| formula | system | method | mean length of the bonds involved in the stretch [Å] |
|---|---|---|---|
| α-cristobalite SiO2(101) with 4.9 single silanols per nm² | band of the O-H stretch of weakly hydrogen-bonded OH bonded to Si (one mode per cell) at the reacting site before the step O-MoCl4* + SiH4 → O-MoHCl3* + SiH3Cl (earlier: MoCl5 binds at O-H and loses Cl as HCl), 1.6 nm² cell | rev-vdW-DF2 | 0.979 |